First-principles data

| compound | symmetry | system | theory | remark | result |
|---|---|---|---|---|---|
| Fe6BGe2 | P-62m | neutral Fe-on-Ge antisite, 27-atom cell, from the pure elements | PET-OMat-S (machine-learned potential) | - | E_form 0.84 eV |
| Hg4O8Sr3Zn | R-3m, rhombohedral | - | DFT (PBEsol) | - | E_form -1.47 eV per atom |
| ScTiO | P4/nmm | - | SevenNet-l3i5 (machine-learned potential) | doubtful: it relaxed to a cell whose proportions differ from the given one's by over 8% | bulk modulus B0 144 GPa |
| BiBrMnS2 | C2/m, monoclinic | - | TASK | not the ground state | largest local magnetic moment (spin contribution) 4.602 μ_B |
| H6LuNaRu | F-43m, cubic | Y-on-Lu substitution, site fraction 1/4 | r2SCAN meta-GGA | - | cell parameter a 6.913 angstrom; average distance from the dopant site to its 12 nearest neighbors 2.475 angstrom; relative change in volume per atom 1.173 % |
| B2BaGeO6 | R-3, rhombohedral | - | WC | doubtful: it includes the strain energy of another functional's geometry | E_form -2.43 eV per atom |
| Ti2MnIn | P4/mmm | Tl substituting for In, 1 in 8 | r2SCAN+SOC | - | mean density of states in a window of roughly ±0.4 eV centred on EF 0.532 states/eV per atom |
| ilmenite nickel titanate | - | Pt-on-Ni substitution, site fraction 1/8 | r2SCAN meta-GGA | not the ground state | substitutional energy 3.85 eV |